Simulation summary

Compound & Symmetry & System & Method & Remark & Result \\
\hline
gas-phase ligand exchange via proton transfer Co(CH$_{2}$CHCH$_{2}$)(CO)$_{3}$ + (CH$_{3}$)$_{3}$CNH$_{2}$ → Co((CH$_{3}$)$_{3}$CNH)(CO)$_{3}$ + CH$_{3}$CHCH$_{2}$ & - & - & transition-state theory with Eckart tunneling on ωB97M-V//ωB97X-D3(BJ) & this method missed its lab check on rates; needs a change of spin, so may be far slower & triplet-channel log_10(reaction probability per collision) at 100 °C and p → ∞ -22.1; triplet-channel log_10(reaction probability per collision) at 200 °C and p → ∞ -18.6; triplet-channel log_10(reaction probability per collision) at 300 °C and p → ∞ -16.2; triplet-channel log_10(reaction probability per collision) at 400 °C and p → ∞ -14.4 \\
reaction Mo(CH2CHCH2)Cp(CO)2(g) + 16/3 O3(g) → Mo(s) + 8 CO2(g) + 2 CO(g) + 5 H2(g) & - & - & CCSD(T) with measured sublimation enthalpies & - & change in enthalpy on reaction, ΔH, at 298 K -41.57 eV \\
V_O + Cl near the interface of o-HfO$_{2}$(100) on amorphous SiO$_{2}$ & - & 0.3 Å into the orthorhombic HfO2 from interface 1 & r2SCAN & one site in one model; the passivant doesn't stay bonded at the defect; its depth differs with its charge; not checked against measurements & binding energy (positive if bound) relative to a free Cl atom (Fermi level at the VBM of orthorhombic HfO2) 1.67 eV \\
uncovered (0001) face of ruthenium & - & O atom (bonded to C, and to Ru of the surface; accepting an H bond from O) of intact adsorbed 2,2,6,6-tetramethyl-3,5-heptanedione (enol), coverage 0.63 per nm² & PBEsol ΔSCF on r2SCAN+rVV10 geometries & its lab check passed, but had no case like this & O 1s core-level binding energy relative to E$_{F}$ (calibrated against one experimental peak) 530.74 eV \\
a-Ga-Zn-O (cation ratio Ga:Zn = 2:1) & - & Zn atom (bonded to 4 O; 3.58 Å from the defect) at interstitial H (charge -1; as H on metal; nearest metals Ga at 1.7 Å, Ga at 1.8 Å, Zn at 2.7 Å, Zn at 3.0 Å and Ga at 3.1 Å) & r2SCAN & such values missed their lab check; a learned potential made the glass; usually not the lowest form at this charge & ⁶⁷Zn quadrupolar coupling constant C_Q 13.2 MHz; electric-field-gradient (EFG) asymmetry η 0.41 \\
amorphous 1:4:1 indium-gallium-zinc oxide & - & Ga atom (with a share of the trapped electrons; neighbours O at 1.85, 1.87 and 1.97 Å; nearest metal Ga at 2.42 Å; 1.68 Å from the defect) at an O vacancy holding one H (charge -1; as H on metal; the missing O was bonded to 3 Ga; nearest metals Ga at 1.6 Å, Ga at 1.7 Å, Ga at 2.1 Å, Ga at 3.4 Å and Ga at 3.5 Å) & HSE06 on r2SCAN geometries & such values missed their lab check; a learned potential made the glass; metals trap two of the electrons, and in HSE06 such forms are almost never as stable as charge +1; the sign means little, as η is near 1 & C_Q(⁷¹Ga) -22.3 MHz; electric-field-gradient (EFG) asymmetry η 0.87 \\
a-Ga-Zn-O (cation ratio Ga:Zn = 1:1) & - & Ga atom (bonded to 4 O; 3.44 Å from the defect) at an O vacancy with one H 2.2 Å away (charge -1; as H on metal; the missing O was bonded to 1 Ga and 3 Zn; the metals nearest to the vacant site are Zn at 1.5 Å, Zn at 1.9 Å, Zn at 2.1 Å, Ga at 2.3 Å and Ga at 3.4 Å) & r2SCAN & not checked against measurements; a learned potential made the glass; the structure isn't a minimum in HSE06; metals trap two of the electrons; without the cell's charged background, about 0.2 eV higher per unit of positive charge; with the core hole its sign may differ & Ga 1s XPS binding energy shift (initial-state approximation) referenced to the mean of all Ga sites in the defect-free film 0.32 eV; initial-state contribution to the Ga 1s binding energy shift, referenced to the same atom with no defect present 0.12 eV \\
elementary step cyclo[CH$_{2}$CH$_{2}$CH$_{2}$CH$_{2}$CH$_{2}$]* → cyclo[CH$_{2}$CH$_{2}$CH$_{2}$CH$_{2}$CH]* + H* on η2-phase CuAl(001) with mixed Al/Cu termination (lattice setting b < c < a) & - & - & rev-vdW-DF2 & not checked against measurements & ΔE$_{rxn}$ (species adsorbed separately) -0.10 eV \\
clean Re(0001) single-crystal surface & - & ordered monolayer of the amine C6H7N (R-NH2 → RNH2*, R = phenyl) & r2SCAN+rVV10 on rev-vdW-DF2 geometries & not checked against measurements; a small difference, which magnifies errors; at one density or more, not every molecule is bonded to the surface; at one density or more, a ring has leant over, and binds through its carbons & energy change per molecule added on taking the packing density from 3.81 to 4.36 per nm² (negative if energy is released) 1.3 eV \\
Ni(CH2CHCH2)Cp adsorbed on Al/Ni-terminated NiAl(110) precovered with 22.4 Ni per nm² & - & 0.94 nm² cell & r2SCAN+rVV10//rev-vdW-DF2 & the same calculation in rev-vdW-DF2 missed its lab check on clean surfaces; it binds differently on the clean surface & change in adsorption energy relative to the clean surface (positive = weaker binding) -2.60 eV \\
MgAl2O4 spinel & Fd-3m & Nb on Al's site, in the growth that favours it most, with chemical potentials relative to the elements of -0.4 eV for Nb and -2.16 eV for Al & r2SCAN with HSE06 band edges & not checked against measurements & formation energy in the +2 charge state with the Fermi level at the valence band maximum -5.67 eV; formation energy in the +1 charge state with the Fermi level at the valence band maximum -2.23 eV; formation energy in the 0 charge state with the Fermi level at the valence band maximum 2.37 eV; formation energy in the -1 charge state with the Fermi level at the valence band maximum 8.12 eV; formation energy in the -2 charge state with the Fermi level at the valence band maximum 16.11 eV; defect formation energy at mid-gap 1.36 eV \\
OH* → H* + O* bond scission on Si-terminated Mo$_{3}$Si (110) pre-covered with 17.7 Si nm⁻² & - & 1.35 nm² cell & RPBE//rev-vdW-DF2 & the surface itself rearranges; the layer rearranges into a lower form than its reference; the search may have missed a lower arrangement of the layer; the barrier may be too low, as DFT didn't follow the whole path & reverse activation barrier from the separately adsorbed products 1.51 eV \\
bare (111) facet of Cu$_{2}$O & - & reaction Cu* + MoF6(g) → [1 Mo in Cu's place, with 5 F adsorbed]* + CuF(g) at a top Cu atom (originally bonded to 1 O), 1.24 nm² cell & r2SCAN+rVV10 & not checked against measurements; another spin state is close in energy; its electronic state is in doubt; the new atom lies far from the old one's site & energy change of the conversion reaction 1.19 eV \\
IrSi & Pnma & added In atom, having taken the site of one Ir, which it pushed off & r2SCAN & - & Bader charge on In 0.88 e; μ(In) 0 μ_B; relaxation volume ΔV$_{rel}$ 27.0 Å^3; closest In-Si contact 2.64 Å; closest In-Ir contact 2.65 Å \\
amorphous SiO2 with 4.1 OH per nm² & - & band of the O-H stretch of weakly hydrogen-bonded OH bonded to Hf and Si (one mode per cell) at the reacting site after the step (O)2HfCl2* + H2O → (O)2HfCl(OH)* + HCl (earlier: HfCl4 binds at O-H and loses Cl as HCl, then the grafted group loses Cl as HCl to another O-H), 1.5 nm² cell & PBEsol & one small patch, and a learned potential made the glass; the product may have lower forms & average length of the stretching bonds 0.986 Å \\
SiH$_{2}$I$_{2}$/NiSi(111) adsorption system (Ni/Si-terminated, 8.6 CO/nm² preadsorbed) & - & 1.16 nm² cell & rev-vdW-DF2 & this method missed its lab check on clean surfaces; the surface itself rearranges; it may split as it lands; an adsorbed state may be short-lived; the clean surface was searched harder than the layer; it binds differently on the clean surface & change in adsorption energy relative to the clean surface (positive = weaker binding) 0.24 eV \\